According to learned potential, on a structure that it relaxed and DFT didn't, a (11$\bar{2}$1)-oriented ScCuGe surface (No. 189) has a machine-learning force field (MLFF) adsorption energy ΔE$_{ads}$ of O at a geometry relaxed only with the MLFF of -2.07 eV.